Calculated properties

With r2SCAN+rVV10, we obtain for ordered SnSe₀.₇₅S₀.₂₅ in Pm an average Sn Bader charge of 0.91 e, an average Se Bader charge of -0.88 e and an average S Bader charge of -1.01 e.

With r2SCAN, we obtain for Na₄SnO₃ (sodium tin oxide) in Cc an average Na Bader charge of 0.85 e, an average Sn Bader charge of 1.02 e and an average O Bader charge of -1.47 e.

With r2SCAN, we obtain for hexagonal magnesium boron nitride an average Mg Bader charge of 1.69 e, an average B Bader charge of 2.16 e and an average N Bader charge of -2.41 e.

Calculations on MnInCl₂F in P4/mmm with r2SCAN+U yield an average Mn Bader charge of 1.55 e, an average In Bader charge of 0.83 e, an average Cl Bader charge of -0.78 e and an average F Bader charge of -0.83 e.

With r2SCAN, we obtain for Ti2Ag in I4/mmm an average Ag Bader charge of -1.00 e.

Calculations on Zr₃PdPt₂In₂Al in Amm2 with r2SCAN yield an average Zr Bader charge of 1.70 e, an average Pd Bader charge of -1.92 e, an average Pt Bader charge of -2.35 e, an average In Bader charge of -0.02 e and an average Al Bader charge of 1.57 e.

Calculations on FeVSe₄ (iron vanadium selenide) in Cm with r2SCAN+rVV10 yield an average Fe Bader charge of 0.71 e, an average V Bader charge of 1.38 e and an average Se Bader charge of -0.52 e.

With r2SCAN, we obtain for Cs₃AmSb₂O₆ in P-3m1 an average Cs Bader charge of 0.82 e, an average Am Bader charge of 2.15 e, an average Sb Bader charge of 1.69 e and an average O Bader charge of -1.33 e.

Calculations on the Ca-Au-In-Al compound Ca₂Au₂In₃Al in Cm with r2SCAN yield an average Ca Bader charge of 1.39 e, an average Au Bader charge of -1.80 e, an average In Bader charge of -0.10 e and an average Al Bader charge of 1.11 e.

Calculations on Rb₂CoSe₂ (rubidium cobalt selenide) in Ibam with r2SCAN+rVV10 yield an average Rb Bader charge of 0.78 e, an average Co Bader charge of 0.73 e and an average Se Bader charge of -1.15 e.

Calculations on NaLiCaBr₄ (sodium lithium calcium bromide) in Imma with r2SCAN+rVV10 yield an average Na Bader charge of 0.87 e, an average Li Bader charge of 0.91 e, an average Ca Bader charge of 1.56 e and an average Br Bader charge of -0.83 e.

With r2SCAN, we obtain for NbMnP in P-62m an average Nb Bader charge of 1.12 e, an average Mn Bader charge of 0.39 e and an average P Bader charge of -1.51 e.

With r2SCAN, we obtain for NaBa₄Ru₃O₁₂ (sodium barium ruthenium oxide) in P6₃mc an average Na Bader charge of 0.87 e, an average Ba Bader charge of 1.62 e, an average Ru Bader charge of 2.03 e and an average O Bader charge of -1.12 e.

With r2SCAN, we obtain for the Y-Sc-Zn compound Y₂ScZn₂ in Immm an average Y Bader charge of 1.40 e, an average Sc Bader charge of 0.91 e and an average Zn Bader charge of -1.85 e.

With r2SCAN, we obtain for Ta4SnC2As in P-6m2 an average Ta Bader charge of 1.49 e, an average Sn Bader charge of -0.70 e, an average C Bader charge of -2.02 e and an average As Bader charge of -1.22 e.

With r2SCAN, we obtain for Ti6FeZn in I4/mmm an average Ti Bader charge of 0.44 e, an average Fe Bader charge of -1.43 e and an average Zn Bader charge of -1.19 e.

Calculations on Rb4NaTl3Br8 in R-3m with r2SCAN+rVV10 yield an average Rb Bader charge of 0.83 e, an average Na Bader charge of 0.89 e, an average Tl Bader charge of 0.66 e and an average Br Bader charge of -0.78 e.

With r2SCAN+rVV10, we obtain for orthorhombic calcium chloride in Pnnm an average Ca Bader charge of 1.61 e and an average Cl Bader charge of -0.81 e.

Calculations on La₅As₄Te in Immm with r2SCAN+rVV10 yield an average La Bader charge of 1.64 e, an average As Bader charge of -1.72 e and an average Te Bader charge of -1.31 e.

Calculations on YIrF₇ (yttrium iridium fluoride) in P2₁/c with r2SCAN yield an average Y Bader charge of 2.45 e, an average Ir Bader charge of 2.24 e and an average F Bader charge of -0.67 e.

With r2SCAN, we obtain for rubidium tetracyanoborate (RbBC₄N₄) in I4₁/a an average Rb Bader charge of 0.92 e, an average B Bader charge of 2.13 e, an average C Bader charge of 0.59 e and an average N Bader charge of -1.35 e.

With r2SCAN+U, we obtain for HoCoB5O10 in P21/c an average Ho Bader charge of 2.31 e, an average Co Bader charge of 1.46 e, an average B Bader charge of 2.43 e and an average O Bader charge of -1.59 e.

Calculations on C₄H₈N₁₀O₂ in P-1 with r2SCAN+rVV10 yield an average C Bader charge of 1.47 e, an average H Bader charge of 0.43 e, an average O Bader charge of -1.27 e and an average N Bader charge of -0.67 e.

Calculations on Ba3BiO3Cl3 in Pnma with r2SCAN+rVV10 yield an average Ba Bader charge of 1.59 e, an average Bi Bader charge of 1.67 e, an average O Bader charge of -1.33 e and an average Cl Bader charge of -0.82 e.